DFT results

Co2FeAl [Fm-3m, no. 225], ε_biax = -2% in the (001) plane by HSE -> calculated band gap 0.0 eV
Sr2NiAl2Ga [P-6m2, no. 187] by BLYP -> density of states within about 0.2 eV of the Fermi level 0.749 states/eV per atom, shear modulus (Hill average) 22.20 GPa, Young's modulus (Hill average) 56.88 GPa, elastic constant C11 86.11 GPa, elastic constant C12 38.04 GPa, elastic constant C13 25.94 GPa